At the DFT (PBEsol) level, orthorhombic PdAu2In6 (space group #71) shows a ΘD (elastic) of 205.2 K.
According to PET-OMAD-S (machine-learned potential), monoclinic Cd5HgS3Se3 (space group #8) has a ΘD (elastic) of 182.4 K.